Calculated properties

When neutral Co_Si in Co2USi2 in Fmmm (30-site supercell) is calculated with GGA-PBEsol, the DOS within ~0.4 eV of E_F is 1.561 states/eV per atom, the spin polarization near E_F is 1.06 %, the total spin magnetic moment of the cell is 0.590 μ_B and the largest on-site spin moment is 1.321 μ_B. When ferrous pyrophosphate in C2/m is calculated with r²SCAN, the separation of the closest pair of atoms is 1.520 Å. When Te substituting for Br in Sr2CuO2Br in R-3m (1 in 4) is calculated with HSE (remark: doubtful: it includes the strain energy of another functional's geometry), the substitution energy E_sub is 3.45 eV. We ran MACE-MPA-0 (machine-learned potential) on N_O in IrCs3O4 in I4/mmm (1 in every 16 substituted) and found that its substitution energy E_sub is 3.43 eV.